Computed values

[rigid-ion Morse (force field)] Sr7CaSn8O24 [Pm-3m, cubic]: lowest zone-center optical phonon frequency (negative if imaginary) = -121.8 cm^-1
[PET-OMat-S (machine-learned potential)] GaAl6As5Sb2 [R3m, rhombohedral]: lowest zone-center optical phonon frequency (negative if imaginary) = 34.50 cm^-1
[DFT-PBE] In2GaAsSb2 [P3m1], at 3 GPa: lowest zone-center optical phonon frequency (negative if imaginary) = 29.09 cm^-1
[MACE-MPA-0+D3(BJ) (machine-learned potential)] hexagonal GaS: lowest zone-center optical phonon frequency (negative if imaginary) = 24.67 cm^-1